Zn₄Si₂O₉H₂ (space group No. 8)
functional: r²SCAN
distance between the nearest hydrogen and oxygen atoms: 0.96 Å
distance between the nearest silicon and oxygen atoms: 1.62 Å
distance between the nearest zinc and oxygen atoms: 1.92 Å

Mn₂OF₂ (space group No. 1)
functional: r2SCAN+U
distance between the nearest manganese and oxygen atoms: 2.02 Å
distance between the nearest manganese and fluorine atoms: 2.08 Å

Cs₂Fe₂O₉P₂ (space group No. 2)
functional: r2SCAN+U
distance between the nearest phosphorus and oxygen atoms: 1.49 Å
distance between the nearest iron and oxygen atoms: 1.79 Å
distance between the nearest cesium and oxygen atoms: 3.00 Å

PdFeLaSi₂ (space group No. 119)
functional: r²SCAN
distance between the nearest iron and silicon atoms: 2.45 Å
distance between the nearest palladium and silicon atoms: 2.45 Å
distance between the nearest lanthanum and silicon atoms: 3.23 Å

V2Cr8Fe (space group C2/m)
functional: r²SCAN
closest Cr–Cr contact distance: 2.51 Å
distance between the nearest chromium and iron atoms: 2.55 Å
distance between the nearest vanadium and chromium atoms: 2.55 Å

PtIrMoV (space group No. 47)
functional: r²SCAN
distance between the nearest iridium and platinum atoms: 2.72 Å
distance between the nearest vanadium and molybdenum atoms: 2.72 Å

In₅TlSe₇ (space group No. 11)
functional: r2SCAN+rVV10
distance between the nearest indium and selenium atoms: 2.65 Å
distance between the nearest thallium and selenium atoms: 3.19 Å

Cs₃TlS₂O₈ (space group No. 164)
functional: r²SCAN
distance between the nearest sulfur and oxygen atoms: 1.47 Å
distance between the nearest thallium and oxygen atoms: 2.80 Å
distance between the nearest cesium and oxygen atoms: 2.97 Å

Sn₂GaSr₂ (space group No. 12)
functional: r²SCAN
distance between the nearest gallium and tin atoms: 2.81 Å
distance between the nearest strontium and tin atoms: 3.26 Å
distance between the nearest strontium and gallium atoms: 3.35 Å

Sc2Rh5Sn (space group Pbam)
functional: r²SCAN
distance between the nearest rhodium and tin atoms: 2.67 Å
distance between the nearest scandium and rhodium atoms: 2.67 Å
closest Rh–Rh contact distance: 2.73 Å

IrCoCrV (space group No. 47)
functional: r²SCAN
distance between the nearest chromium and cobalt atoms: 2.55 Å
distance between the nearest vanadium and iridium atoms: 2.55 Å

V₄ZnMgO₁₀ (space group No. 38)
functional: r2SCAN+U
distance between the nearest vanadium and oxygen atoms: 1.62 Å
distance between the nearest zinc and oxygen atoms: 2.01 Å
distance between the nearest magnesium and oxygen atoms: 2.03 Å

AlZn₂PdSr (space group No. 44)
functional: r²SCAN
distance between the nearest palladium and aluminum atoms: 2.51 Å
closest Zn–Zn contact distance: 2.58 Å
distance between the nearest strontium and zinc atoms: 3.29 Å

Zr₃As₂P (space group No. 164)
functional: r²SCAN
distance between the nearest zirconium and phosphorus atoms: 2.62 Å
distance between the nearest zirconium and arsenic atoms: 2.72 Å

Na3ScU2S6 (space group C2/m)
functional: r²SCAN
distance between the nearest scandium and sulfur atoms: 2.65 Å
distance between the nearest uranium and sulfur atoms: 2.80 Å
distance between the nearest sodium and sulfur atoms: 2.87 Å

YCo2RuC (space group P4/mmm)
functional: r²SCAN
distance between the nearest cobalt and carbon atoms: 1.98 Å
distance between the nearest ruthenium and carbon atoms: 2.05 Å
distance between the nearest yttrium and ruthenium atoms: 2.80 Å